r²SCAN+rVV10 predicts that the (10-10) facet of Sr3Te2Se in P-3m1, #164 (terminated by a half-occupied layer of SrSe, with SrTe beneath, from the bulk band edges) has an E_vac − E_CBM of 2.5 eV. hybrid DFT (HSE06) predicts that the (103) surface of CuSnIrS4 in Imma (ending in 2 S over Cu, SnIr2 and 2 S, from the bulk band edges) has an E_vac − E_CBM of 4.1 eV. DFT (r2SCAN) gives the (100) facet of Mg6ZrO8 (magnesium zirconium oxide) in Fm-3m, #225 (O-terminated, with Mg4O2 beneath, from the bulk band edges) an E_vac − E_CBM of 0.4 eV. hybrid DFT (HSE06) gives the (001) surface of HfV2O6 in C2/m (ending in O over V, from the bulk band edges) an E_vac − E_CBM of 3.5 eV.